{"compound": "Zn4CuGaAs", "space_group": "P4/mmm", "method": "r²SCAN", "formation energy [eV/atom]": 0.04}
{"compound": "AuCuIn2S4", "space_group": "I-4, no. 82", "method": "PET-OMAD-S (machine-learned potential)", "formation energy [eV/atom]": -0.39}
{"compound": "Sn2SiGe3", "space_group": "P3m1", "method": "optB86b-vdW", "formation energy [eV/atom]": 0.09}
{"compound": "As2Li2MgZn", "space_group": "P-4m2, no. 115", "method": "PET-OMat-S (machine-learned potential)", "formation energy [eV/atom]": -0.62}
{"compound": "As4Co4S3Se", "space_group": "R3, no. 146", "method": "PBEsol", "formation energy [eV/atom]": -0.53}
{"compound": "AlGa5N5P", "space_group": "P3m1, no. 156", "method": "r²SCAN", "formation energy [eV/atom]": -0.62}
{"compound": "Ag3Cl2At", "space_group": "Imm2", "method": "r²SCAN+SOC", "formation energy [eV/atom]": -0.41}
{"compound": "cadmium cyanamide", "space_group": "R-3m, no. 166", "method": "RPA@r²SCAN", "formation energy [eV/atom]": 0.11}
{"compound": "Ag2AlTi", "space_group": "Cmcm, no. 63", "method": "HSE06", "formation energy [eV/atom]": -0.01}
{"compound": "AlCo3Ga2", "space_group": "P4/mmm, no. 123", "method": "PET-OMat-S (machine-learned potential)", "formation energy [eV/atom]": -0.38}
{"compound": "Cl6CuNa2Sn", "space_group": "R3, no. 146", "method": "PBEsol", "formation energy [eV/atom]": -1.22}
{"compound": "BiGaO2S", "space_group": "P4mm, no. 99", "method": "MACE-MPA-0 (machine-learned potential)", "formation energy [eV/atom]": -1.34}